First-principles data

| Compound | Space group | Case | Method | Remark | Surface energy [J/m2] |
|---|---|---|---|---|---|
| NbCo | Pnma | (001) surface, 5.0 Å film | HISS | doubtful: it includes the strain energy of another functional's geometry | 2.63 |
| rhombohedral PtAl4Si(10-10) surface | #166 | slab thickness = 7.3 Å | HSE06 | doubtful: it includes the strain energy of another functional's geometry | 1.27 |
| monoclinic RbGaP(010) surface | #12 | slab thickness = 5.9 Å | r²SCAN | - | 0.40 |
| orthorhombic Pd6Al5(001) surface | #71 | slab thickness = 12.9 Å | HISS | doubtful: it includes the strain energy of another functional's geometry | 1.41 |